| compound | symmetry | functional | result |
|---|---|---|---|
| Mg4Se3S | Pm-3m | r²SCAN | calculated least direct gap 2.60 eV |
| chalcopyrite MgSiP2 | - | r²SCAN | refractive indices for light polarised (across c) 2.760; refractive indices for light polarised (along c) 2.815 |